| Crystal | Space group | Method | Remark | Computed offset of the lowest direct gap above the band gap from the TASK meta-GGA [eV] |
|---|---|---|---|---|
| InSiPSe | R3m, rhombohedral | TASK | - | 0.72 |
| wurtzite BeO | P63mc, hexagonal | TASK | - | 0.00 |
| SnGeO3 | R-3, rhombohedral | TASK | - | 0.49 |
| NbKSe2 | P63/mmc, hexagonal | TASK | - | 0.20 |
| BeSi2CN2 | I-4m2, tetragonal | TASK | - | 0.50 |
| Al16Ba8O31 | P1, triclinic | TASK | - | 0.07 |
| IrErH6 | R-3m, rhombohedral | TASK | 4f levels left out | 1.00 |
| Ag2PS3 | P21/c, monoclinic | TASK | - | 0.00 |